Computed values

rev-vdW-DF2 gives CaTiFe4 [F-43m] (remark: doubtful) a mean density of states in a window of roughly ±0.2 eV centred on E_F of 0.733 states/eV per atom, a spin polarisation of the electronic states near the Fermi level of 14.34 % and a maximum site-projected spin moment of 1.649 μ_B. WC predicts that RuMoCN [P6₃mc, #186] has a mean density of states in a window of roughly ±0.2 eV centred on E_F of 0.762 states/eV per atom. DFT (LDA) gives PC₂N [P222₁, #17] a mean density of states in a window of roughly ±0.2 eV centred on E_F of 0.065 states/eV per atom. DFT-PBE gives Ag₃Zn₃Ge₂ [Pmm2, #25] ((001)-plane biaxial strain: +2.4%, cell clamped out of plane) a mean density of states in a window of roughly ±0.2 eV centred on E_F of 0.368 states/eV per atom and a mean in-plane stress (negative in compression) of 3.190 GPa.